| compound | space group | case | method | electron affinity (EA) [eV] |
|---|---|---|---|---|
| MgCd2STe2 | P3m1 | (11-20) surface, 4.4 Å film | PBEsol | 3.49 |
| CdCl2-type cadmium dibromide | #166 | 2D sheet, 5 monolayers | LDA | 4.76 |